According to HSE06, a La_{Ta} center in monoclinic Ba2LaO6Ta (space group No. 14) has a (0/2-) defect level above the top of the valence band of 1.41 eV and a (0/2-) defect level below the bottom of the conduction band of 3.68 eV.
At the HSE06 level, Si on P's site in BaP3 (space group C2/m) (site 4i at 0.41 0 0.02) (remark: further charges may be stable) shows a (+/-) defect level above the top of the valence band of 0.61 eV and a (+/-) defect level below the bottom of the conduction band of 0.56 eV.